compound  space group  case  theory  remark  result
AlZr  Cmcm  0.2 at% Al above stoichiometry  PBEsol + transition-state theory with r2SCAN vibrations  the same calculation in r2SCAN missed its lab check on diffusion in compounds; a lower path may exist  local Arrhenius slope −k_B ∂ln D/∂(1/T) at 300 °C for net-transport, non-tracer D of Zr along c 3.69 eV; log10 of the mass-transport (non-tracer) diffusion coefficient of Zr along the c axis in cm²/s at 100 °C -52.5; log10 of the mass-transport (non-tracer) diffusion coefficient of Zr along the c axis in cm²/s at 300 °C -35.5; log10 of the mass-transport (non-tracer) diffusion coefficient of Zr along the c axis in cm²/s at 400 °C -30.6
SiZr2  I4/mcm  0.2 at% Zr above stoichiometry  r2SCAN + transition-state theory with r2SCAN vibrations  this method missed its lab check on diffusion in compounds; a lower path may exist  activation energy for net-transport (non-tracer) diffusion of Zr in the basal plane at 300 °C 5.41 eV; base-10 logarithm of the in-plane (basal) diffusion coefficient of Zr for net transport rather than tracer motion, in cm²/s, at 100 °C -73.8; base-10 logarithm of the in-plane (basal) diffusion coefficient of Zr for net transport rather than tracer motion, in cm²/s, at 300 °C -48.7; base-10 logarithm of the in-plane (basal) diffusion coefficient of Zr for net transport rather than tracer motion, in cm²/s, at 400 °C -41.6; basal-plane Arrhenius prefactor of the net-transport diffusivity of Zr, not tracer 0.07 cm²/s; ΔV* for Zr diffusion ⊥ c (net transport, not tracer) 0.46 atomic volumes
Al3Zr  Pm-3m  stoichiometric compound  PBEsol + transition-state theory with r2SCAN vibrations  the same calculation in r2SCAN missed its lab check on diffusion in compounds; a lower path may exist  Arrhenius activation energy of the Zr net-transport diffusion coefficient (not the tracer one) at 300 °C 2.55 eV; log10 of the mass-transport (non-tracer) diffusion coefficient of Zr in cm²/s at 100 °C -36.6; log10 of the mass-transport (non-tracer) diffusion coefficient of Zr in cm²/s at 300 °C -24.4; log10 of the mass-transport (non-tracer) diffusion coefficient of Zr in cm²/s at 400 °C -21.1
Si2Zr  Cmcm  stoichiometric compound  PBEsol + transition-state theory with r2SCAN vibrations  the same calculation in r2SCAN missed its lab check on diffusion in compounds; a lower path may exist  local Arrhenius slope −k_B ∂ln D/∂(1/T) at 300 °C for net-transport, non-tracer D of Zr along c 4.90 eV; log10 of the mass-transport (non-tracer) diffusion coefficient of Zr along the c axis in cm²/s at 100 °C -65.7; log10 of the mass-transport (non-tracer) diffusion coefficient of Zr along the c axis in cm²/s at 300 °C -42.6; log10 of the mass-transport (non-tracer) diffusion coefficient of Zr along the c axis in cm²/s at 400 °C -36.2
Al3Zr4  P6/mmm  0.2 at% Al above stoichiometry  PBEsol + transition-state theory with r2SCAN vibrations  the same calculation in r2SCAN missed its lab check on diffusion in compounds; leaves out a mechanism that could be faster; a lower path may exist  activation energy for net-transport (non-tracer) diffusion of Zr in the basal plane at 300 °C 4.44 eV; base-10 logarithm of the in-plane (basal) diffusion coefficient of Zr for net transport rather than tracer motion, in cm²/s, at 100 °C -61.9; base-10 logarithm of the in-plane (basal) diffusion coefficient of Zr for net transport rather than tracer motion, in cm²/s, at 300 °C -41.0; base-10 logarithm of the in-plane (basal) diffusion coefficient of Zr for net transport rather than tracer motion, in cm²/s, at 400 °C -35.2